Simulation summary

| Crystal | System | Functional | Remark | Initial-state O 1s binding-energy shift (relative to its element's mean in the defect-free film) [eV] | Initial-state O 1s binding-energy shift (relative to the same atom without the defect) [eV] |
|---|---|---|---|---|---|
| a-InGaZnO4 at a low density of 5.53 g/cm³ | O atom (bonded to 1 Ga and 3 Zn; 3.15 Å from the defect) at interstitial H (charge -1; as a hydroxyl; nearest metals Zn at 2.5 Å, Zn at 2.5 Å, Zn at 2.7 Å, Zn at 3.2 Å and Zn at 3.6 Å) | r2SCAN | not checked against measurements; a learned potential made the glass; it may ionize in a larger cell; metals trap two of the electrons, and in HSE06 such forms are almost never as stable as charge +1; includes a lasting rearrangement of the glass; without the cell's charged background, about 0.2 eV higher per unit of positive charge; with the core hole its sign may differ | 0.23 | -0.26 |